First-principles data

(10-10) WCo5 surface [P-62m], 3.8 Å thick layer by PBEsol+DMFT -> largest lasting moment of a d shell in the paramagnet 0.894 μB, largest instantaneous moment of a d shell 1.621 μB, mass enhancement of the quasiparticles 2.546
CaIrFeGe2 [I-4m2], barium dopant on a calcium site (Ba(Ca)), 1 out of 5 by PBEsol+DMFT -> largest lasting moment of a d shell in the paramagnet 1.374 μB, largest instantaneous moment of a d shell 2.120 μB
VNi2Al [Fm-3m], cobalt dopant on a nickel site (Co(Ni)), 1 out of 16 by PBEsol+DMFT -> largest lasting moment of a d shell in the paramagnet 0.597 μB, largest instantaneous moment of a d shell 1.973 μB
Ta4VMo [I4/mmm] by PBEsol+DMFT -> largest lasting moment of a d shell in the paramagnet 0.599 μB, largest instantaneous moment of a d shell 1.941 μB, mass enhancement of the quasiparticles 1.188
ZrMo2VS8 [Pmm2] by PBEsol+DMFT -> largest lasting moment of a d shell in the paramagnet 0.313 μB, largest instantaneous moment of a d shell 1.808 μB
(11-20) Co3PdNi surface [R3m], 5.1 Å thick layer by PBEsol+DMFT -> largest lasting moment of a d shell in the paramagnet 1.565 μB, largest instantaneous moment of a d shell 1.876 μB, mass enhancement of the quasiparticles 3.568
(11-20) Ir3Co surface [R-3m], 5.4 Å thick layer by PBEsol+DMFT -> largest lasting moment of a d shell in the paramagnet 1.268 μB, largest instantaneous moment of a d shell 1.784 μB, mass enhancement of the quasiparticles 1.790
PdNi5Se8 [I-4m2], neutral selenium on the nickel site (Se(Ni)) (6-fold site), simulation box of 28 atoms by PBEsol+DMFT -> largest lasting moment of a d shell in the paramagnet 0.163 μB, largest instantaneous moment of a d shell 1.091 μB